Simulation summary

one N2 molecule on free-standing monolayer h-BN with a ten-atom hole (two fused rings) whose 8 rim atoms each carry one H, the relaxed defect's two sides differ, and one is called the upper, in its physisorption well on the way out below by r2SCAN+rVV10 => largest shift in position of a sheet atom 0.38 Å, total spin magnetic moment 0.00 Bohr magnetons
gaseous Cu(hfac)2(thf), hfac: hexafluoroacetylacetonato, thf: tetrahydrofuran by PBE0-D3(BJ) => shortest Cu-O distance, centre to ligand 1.935 Å, longest Cu–O coordination distance at the Cu center 2.302 Å, intrinsic atomic orbital partial charge on the central copper 1.32 e, net atomic charge of the central copper atom by Bader partitioning 1.31 e
β2(2×4) GaAs (001) slab with an otherwise bare surface, reaction H2(g) + CH3* → H* + CH4(g) (exchange with a surface group; the molecule's H atom bonds to the surface group's C atom, and the rest of the molecule stays on the surface) at a surface Ga atom at the trench's edge, neighbouring As site occupied by H, cell area 2.55 nm² by transition-state theory on rev-vdW-DF2//r2SCAN+rVV10 (remark: not checked against measurements) => log10 of the gas-surface reaction rate in s⁻¹ per free site at a reactant gas pressure of 1 Torr and 400 °C -12.4, log10 of the gas-surface reaction rate in s⁻¹ per free site at a reactant gas pressure of 1 Torr and 550 °C -9.4, log10 of the gas-surface reaction rate in s⁻¹ per free site at a reactant gas pressure of 1 Torr and 700 °C -7.3
monoclinic ZrO2 (P2_1/c, monoclinic), oxygen–germanium defect pair (O_{i}–Ge_{Zr}), most stable geometry for each charge state by r²SCAN (remark: not checked against measurements) => minimum eigenvalue of the elastic dipole tensor P(q = -2), electron chemical potential at the VBM (positive for a defect that expands the host) -6.4 eV, elastic dipole tensor, middle principal component, q = -2, EF at VBM, positive if the defect expands the lattice -4.4 eV, maximum principal elastic dipole, charge -2, EF − E_VBM = 0 (positive for expansion) 14.8 eV
gaseous MoH5⁺, rearranged, cation of: molybdenum pentahydride by ωB97M-V//ωB97X-D3(BJ) => spin multiplicity of the ground state 3
Al0.75Sc0.25N (wurtzite), Ga content 8.33% of cation sites, (0001) film, -3% epitaxial strain, one Al32Sc12Ga4N48 SQS supercell by r2SCAN+rVV10 (remark: the same calculation in HSE06 missed its lab check) => calculated E_gap (counting any defect levels) 4.03 eV
dication [Cr(NH3)3(OH)(H2O)2]²⁺ in water, octahedral coordination, spin quartet by B3LYP-D4/C-PCM with 12 explicit outer waters => mean coordination bond length ⟨Cr–NH3⟩ 2.081 Å, mean Cr–O(hydroxo) distance 1.922 Å, mean Cr–O(water) bond distance 2.054 Å, number of solute–outer water hydrogen bonds with the solute as donor 8, number of solute–outer water hydrogen bonds with the solute as acceptor 3
CCHCCHC adsorbed on the Ru (0001) facet by optB88-vdW//rev-vdW-DF2 (remark: the same calculation in rev-vdW-DF2 missed its lab check) => E_form using CH4 gas and H2 gas as references 5.20 eV
a-InGaZnO (In:Ga:Zn = 1:2:1), In atom (bonded to 6 O; to 5 O without the defect; 2.44 Å from the defect) at an O vacancy (charge 0; the missing O was bonded to 3 In and 1 Ga; nearest metals In at 1.3 Å, Ga at 2.0 Å, In at 2.4 Å, In at 2.5 Å and Zn at 3.1 Å) by r²SCAN (remark: not checked against measurements; a learned potential made the glass; with the core hole its sign may differ) => In 1s XPS binding energy shift (initial-state approximation) referenced to the mean of all In sites in the defect-free film 0.75 eV, initial-state ΔBE(In 1s) vs. the same atom without the defect 0.08 eV
3C-SiC, lanthanum substitutional on silicon (La_{Si}), neutral charge state, 1 unpaired electron, defect concentration 1 × 10²⁰ cm⁻³ by HSE06 (partly with r2SCAN force constants) + T-matrix and Boltzmann transport (remark: the same calculation in r2SCAN missed its lab check; leaves out scattering by the defect's spin or reorientation; may not be converged in the phonon mesh; from a small supercell, whose images affect the defect strongly) => lattice thermal conductivity κL at room temperature for a boundary mean free path of 20 nm 30.4 W m-1 K-1, lattice thermal conductivity κL at room temperature for a boundary mean free path of 100 nm 65.5 W m-1 K-1, lattice thermal conductivity κL at room temperature for a boundary mean free path of 1000 nm 98.0 W m-1 K-1
reaction Al(dmap)Cl* → Al(dmap)* + Cl* on Al-terminated θ-CuAl2(001), dmap: 1-dimethylamino-2-propoxide by harmonic transition-state theory on RPBE//rev-vdW-DF2 (remark: the surface itself rearranges; an earlier saddle may be higher) => log10 k_fwd (s⁻¹) at 200 °C 6.8, log10 k_fwd (s⁻¹) at 300 °C 7.8, log10 k_fwd (s⁻¹) at 400 °C 8.4, log10 of the reverse rate coefficient in s⁻¹ per surface site at 300 °C, for unit coverages of the reacting species 10.1
protonolysis reaction NbF5 + (CH3)2NNH2 → Nb(CH3N(CH3)NH)F4 + HF in the gas phase by ωB97X-D3(BJ) => length of the newly formed Nb–N bond in the first product 1.95 Å, Mayer bond order of the new Nb-N bond in the first product 1.37, net atomic charge of Nb in the first product by Hirshfeld partitioning 0.99 e, H-F distance (new bond, second product) 0.93 Å, Mayer's bond order for the new hydrogen-fluorine bond in the second-listed product 0.97